HSE06 hybrid DFT run on AcO(NO3) [P-62c] finished: computed band gap = 2.74 eV
r2SCANh run on PdCd15Ge8Si8P32 [P-4] finished: computed band gap = 0.74 eV
r2SCAN meta-GGA run on Mn3WN4 [Pmn2_1] finished: net magnetic moment = 0.00 μB per atom
r2SCAN meta-GGA run on TaWTcC2N [P3m1] finished: bulk modulus = 371 GPa
r2SCAN meta-GGA run on Y2Cu2O5(101) [Pna2_1] (remark: may be polar) finished: surface energy = 1.19 J/m²
r2SCAN+U+rVV10 run on MgV2F12 [P2_1] finished: density = 3.26 g/cm³, energy above competing phases = -23 meV/atom
r2SCAN+D4 run on TiVTe4 [P2/m] finished: bulk modulus = 30 GPa
r2SCAN meta-GGA run on LaNb3O6 [P-62m] finished: volume = 13.6 Å³ per atom
an optimally tuned hybrid (PBE-based) run on Sr8Ag7Cu(AsO4)8 [C2] finished: tuned share of exact exchange at short range = 34.7 %, spread of the Wannier function that it's tuned on = 0.89 Å²
HSE06 hybrid DFT run on Ga8Al7SbAs16 [I-42m] finished: net magnetic moment = 0.00 μB per atom
r2SCAN meta-GGA run on MnTi7O16 [P-1] (remark: the magnetic order is undecided) finished: largest atomic moment = 2.47 μB, magnetisation = 0.14 T, lead of parallel spins over the best other order = 0.0 meV per magnetic atom
DFT-LDA run on Ni3In2Sb [Immm] finished: formation energy = -0.23 eV per atom
HSE06 hybrid DFT run on SrGe2O5 [Cmce] finished: computed band gap = 4.16 eV
r2SCAN+U+rVV10 run on copper(II) perrhenate [P-1] finished: bulk modulus = 22 GPa
r2SCAN+rVV10 run on Rb4Lu2MgHfO8 [Pmma] finished: net magnetic moment = 0.00 μB per atom
r2SCAN meta-GGA run on Lu2FeIr5B2 [P4/mbm], elements: metals finished: energy of the cheapest swap of two unlike atoms = 2.06 eV
HSEsol run on KCu3Zr2O6 [C2/m] finished: formation energy = -2.19 eV per atom
r2SCAN+rVV10 run on GaPHCl [P-3m1] finished: volume = 20.6 Å³ per atom
r2SCAN meta-GGA run on KZr2O2N [R-3m] finished: shear modulus = 90 GPa, Young's modulus = 223 GPa
r2SCAN+rVV10 run on orthorhombic perovskite strontium hafnate(121) [Pnma] finished: surface energy = 1.64 J/m²
r2SCAN meta-GGA run on Sr2PtGeO6 [R-3] finished: volume = 11.8 Å³ per atom
the study of adsorption in BEEF-vdW (on RPBE's structures) run on Pt7Te(001) [I4/mmm], slab: large finished: spread of the adsorption energy of H over BEEF-vdW's ensemble = 0.10 eV, spread of the adsorption energy of OOH over BEEF-vdW's ensemble = 0.39 eV, spread of the adsorption energy of H less that of OOH over BEEF-vdW's ensemble = 0.43 eV
RPA, on RPBE's structures run on PdAuBe2(110) [Fm-3m], sites: 2 finished: adsorption energy of H in the RPA = -0.16 eV, adsorption energy of CO in the RPA = -0.61 eV, adsorption energy of H less that of CO in the RPA = 0.44 eV
r2SCAN meta-GGA run on ScRu2Ga [P4/mmm], (111) surface finished: surface energy = 1.93 J/m²